{"formula": "PuLa₂Cs₃Te₆", "sg": "C2/m, #12", "xc": "r2SCAN+rVV10", "hole mass (at 6° from a) [m_e]": 2.9, "hole mass (along b) [m_e]": 9.0, "hole mass (at 6° from the normal to the ab plane) [m_e]": 34}
{"formula": "GeCPH₆Cl₃", "sg": "P1, #1", "xc": "r2SCAN+rVV10", "hole mass (at 2° from the normal to the ac plane) [m_e]": 0.59, "hole mass (at 16° from a) [m_e]": 1.1, "hole mass (at 18° from the normal to the ab plane) [m_e]": 2.0}